First-principles data

With DD-PBE0 on HSE06 geometries, we obtain for Sc<sub>Hf</sub> in monoclinic hafnium(IV) oxide (space group P2<sub>1</sub>/c) (charge 0, spin 1/2, about C1 symmetry, nucleus: Hf with 7 O at 2.04 to 2.23 Å, 2.23 Å from the atom with the most spin) (remark: a lower, rearranged state exists) a net spin on the atom (in its Voronoi cell) of -0.011 electrons.
With DD-PBE0 on HSE06 geometries, we obtain for Mn<sub>i</sub> in diamond cubic elemental silicon (charge +1, spin 2, about C3v symmetry, nucleus: Si with 4 Si at 2.35 to 2.43 Å and 1 Mn at 2.40 Å, 2.4 Å from the atom with the most spin) a net spin on the atom (in its Voronoi cell) of 0.059 electrons.
Calculations on a B<sub>C</sub>-C<sub>i</sub> pair in 4H-carborundum (space group P6<sub>3</sub>mc) (4H polytype, charge 0, spin 1/2, on the quasi-cubic site of C, about Cs symmetry, nucleus: Si with 3 C at 1.86 to 1.88 Å and 1 B at 1.90 Å, 2.56 Å from the atom with the most spin) with PBEsol on HSE06 geometries (remark: this charge is never the stable one) yield a net spin on the atom (in its Voronoi cell) of 0.068 electrons.
With HSE, we obtain for a Ge<sub>Si</sub>-H<sub>i</sub> pair in β-trisilicon tetranitride (charge 0, spin 1/2, about Cs symmetry, nucleus: Si with 4 N at 1.71 to 1.77 Å, 2.77 Å from the atom with the most spin, mean of 2 alike) (remark: this charge is never the stable one) a net spin on the atom (in its Voronoi cell) of 0.002 electrons and a net d spin on the atom (in its PAW sphere) of 0.001 electrons.
With PBEsol on HSE06 geometries, we obtain for a F<sub>O</sub>-H<sub>i</sub> pair in sinoite (disilicon dinitride oxide) (charge -1, spin 1/2, about Cs symmetry, nucleus: F with 2 Si at 1.90 to 1.94 Å, part of the defect, 1.9 Å from the atom with the most spin) (remark: this charge is never the stable one) a net spin on the atom (in its Voronoi cell) of 0.074 electrons.
Calculations on a P<sub>Ge</sub>-V<sub>Si</sub> pair in zinc blende Si<sub>0.5</sub>Ge<sub>0.5</sub> (an ordered alloy, charge -1, spin 1, about C3v symmetry, nucleus: Si with 4 Ge at 2.40 to 2.41 Å, 6.23 Å from the atom with the most spin, mean of 6 alike) with r2SCAN on HSE06 geometries (remark: the ground state is unsure) yield a net spin on the atom (in its Voronoi cell) of 0.019 electrons.
Calculations on Ga<sub>As</sub> in zinc blende gallium monoarsenide (space group F-43m) (charge -1, spin 1/2, about C3v symmetry, nucleus: Ga with 4 Ga at 2.38 to 2.55 Å, part of the defect and with the most spin) with r2SCAN on HSE06 geometries yield a net spin on the atom (in its Voronoi cell) of 0.218 electrons.
With DD-PBE0 on HSE06 geometries, we obtain for P<sub>i</sub> in cubic indium monophosphide (space group F-43m) (charge +2, spin 1/2, about C3v symmetry, nucleus: P with 3 P at 2.34 Å and 3 In at 2.91 Å, part of the defect and with the most spin) (remark: this charge is never the stable one) a net spin on the atom (in its Voronoi cell) of 0.471 electrons.
Calculations on a F<sub>O</sub>-H<sub>i</sub> pair in alpha-quartz silicon(IV) oxide (charge +1, spin 1/2, about C1 symmetry, nucleus: F with 2 Si at 1.73 to 1.79 Å, part of the defect, 3.77 Å from the atom with the most spin) with PBEsol on HSE06 geometries (remark: this charge is never the stable one) yield a net spin on the atom (in its Voronoi cell) of 0.001 electrons.
Calculations on Ni<sub>i</sub> in wurtzite gallium mononitride (charge +1, spin 1/2, about Cs symmetry, nucleus: Ga with 4 N at 1.90 to 2.10 Å and 1 Ni at 2.31 Å, 2.31 Å from the atom with the most spin, mean of 2 alike) with r2SCAN on HSE06 geometries yield a net spin on the atom (in its Voronoi cell) of -0.002 electrons.